Computed values

crystal, system, functional, remark, result
cleavage by aqueous HCl of the Ti–N bond in a TiF3-NH2 cluster modeling the oxidized surface of titanium nitride, "3 further explicit waters, etchant at 1 mol/L, its parts already together, a path on which the metal first binds the new group", ωB97M-V/SMD//B3LYP-D4, "this method missed its lab check; the metal has fewer neighbors than in many solids, so may react far more easily than its film; the metal may hold too few waters; ωB97M-V's barriers on metals are below measured ones", Gibbs energy of activation at 25 °C taken as the largest increase from the reactants or any preceding minimum 64.5 kJ/mol; decadic logarithm of the Eyring–Polanyi rate per bond in s⁻¹ at 25 °C with the pre-formed etchant complex at 1 mol dm⁻³ 1.5
Zr–O bond-breaking reaction between OH⁻ and Zr(OSiH3)2(OH)-OSiH3 (zirconium silicate in the cluster approximation) under aqueous conditions, "3 further explicit waters, etchant at 1 mol/L, hydrolysis", r2SCAN-D4/SMD//B3LYP-D4, "this method missed its lab check; the vibrations don't confirm a saddle; the metal has fewer neighbors than in many solids, so may react far more easily than its film; the metal may hold too few waters; ωB97M-V's barriers on metals are below measured ones; forms with a further bridge, which can be much lower, were left out", "Gibbs energy of activation at 25 °C taken as the largest increase from the reactants or any preceding minimum 51.6 kJ/mol; log10 k (Eyring, per bond, k in s⁻¹, 25 °C, 1 M etchant) 3.8"